{"compound": "Br3 Cl3 Hg2 Pb1", "space_group": "R3, no. 146", "method": "DD-r2SCANH with spin-orbit coupling", "excess of the least direct gap over the band gap by DD-r2SCANH [eV]": 0.08}
{"compound": "alpha-vanadium(V) oxide", "space_group": "Pmmn, no. 59", "method": "DD-r2SCANH", "excess of the least direct gap over the band gap by DD-r2SCANH [eV]": 0.35}
{"compound": "ilmenite-type zinc metatitanate", "method": "DD-r2SCANH with spin-orbit coupling", "excess of the least direct gap over the band gap by DD-r2SCANH [eV]": 0.02}
{"compound": "Ba2 I1 N1", "space_group": "P63/mmc, no. 194", "method": "DD-r2SCANH with spin-orbit coupling", "excess of the least direct gap over the band gap by DD-r2SCANH [eV]": 0.00}
{"compound": "Be2Ga2O5", "space_group": "C2221", "method": "DD-r2SCANH with spin-orbit coupling", "excess of the least direct gap over the band gap by DD-r2SCANH [eV]": 0.06}
{"compound": "Cd1 O6 Sn2 Sr1", "space_group": "R3, no. 146", "method": "DD-r2SCANH with spin-orbit coupling", "excess of the least direct gap over the band gap by DD-r2SCANH [eV]": 0.07}
{"compound": "B3 Li1 N6 Sr4", "space_group": "Im-3m, no. 229", "method": "DD-r2SCANH with spin-orbit coupling", "excess of the least direct gap over the band gap by DD-r2SCANH [eV]": 1.01}
{"compound": "C3 Cd1 N3 Na1 S3", "space_group": "P63/m, no. 176", "method": "DD-r2SCANH with spin-orbit coupling", "excess of the least direct gap over the band gap by DD-r2SCANH [eV]": 0.06}
{"compound": "Br6 Cs4 Mg1", "space_group": "P4/mnc, no. 128", "method": "DD-r2SCANH with spin-orbit coupling", "excess of the least direct gap over the band gap by DD-r2SCANH [eV]": 0.00}
{"compound": "Na2HgSiS4", "space_group": "I-4", "method": "DD-r2SCANH with spin-orbit coupling", "excess of the least direct gap over the band gap by DD-r2SCANH [eV]": 0.26}
{"compound": "Bi1 Li2 O6 Sb1", "space_group": "C2, no. 5", "method": "DD-r2SCANH with spin-orbit coupling", "excess of the least direct gap over the band gap by DD-r2SCANH [eV]": 0.08}
{"compound": "beta-tellurium dioxide", "method": "DD-r2SCANH with spin-orbit coupling", "excess of the least direct gap over the band gap by DD-r2SCANH [eV]": 0.00}